- Y5HfZn6 [Immm, No. 71]: r²SCAN elastic modulus c44 55.5 GPa, elastic modulus c55 24.5 GPa, elastic modulus c66 50.4 GPa
- CaZnIrO5 [C2/c, No. 15]: r²SCAN net spin moment 0.0 Bohr magnetons per atom
- Na5CuO2S [P4/mmm, No. 123]: r2SCAN + spin-orbit coupling spin splitting of the valence band 0.00 meV, coefficient α of the SOC-induced valence-band spin splitting 0.00 eV Å, spin-orbit-induced spin splitting in the conduction band 0.00 meV, spin-splitting parameter α of the conduction band 0.00 eV Å
- PoO(OH)2 [P212121, No. 19]: r2SCAN+rVV10 avg. Bader charge (Po) 2.49 e, avg. Bader charge (O) -1.25 e, avg. Bader charge (H) 0.63 e
- YScIr2 [Fm-3m, No. 225]: r²SCAN DOS at E_F 0.32 per eV per atom
- SrIr2Ge2 [I4/mmm, No. 139]: r²SCAN avg. Bader charge (Sr) 1.41 e, avg. Bader charge (Ir) -0.83 e, avg. Bader charge (Ge) 0.12 e
- CaHfAs2 [R-3m, No. 166]: r²SCAN real part of the relative permittivity at 633 nm 4.9, imaginary part of the relative permittivity at 633 nm 17
- TlTbTe2 [R-3m]: r2SCAN+rVV10 volume 34 Å^3/atom
- PbLa2Br8 [C2/m, No. 12]: r2SCAN+rVV10 shifted to the HSE06 gap n at 589 nm along the indicatrix axis 41° from the crystallographic c axis 2.05, refractive index at 589 nm for light polarized along b 2.20, principal refractive index at 589 nm (41° from a) 2.21
- Pd2NiAl [Fm-3m, No. 225]: r²SCAN avg. Bader charge (Pd) -1.01 e, avg. Bader charge (Ni) 0.12 e, avg. Bader charge (Al) 1.90 e
- Ba4Au9In13 [P-6m2]: r²SCAN occupation n_5p per In atom 2.3, normalized first moment of the occupied In 5p projected density of states about E_F -3.12 eV
- GaSn [Pm-3m]: r²SCAN colour parameter L* 96, CIELAB a* -1, CIELAB b* (+ yellow, − blue) -1, CIELAB chroma C* 1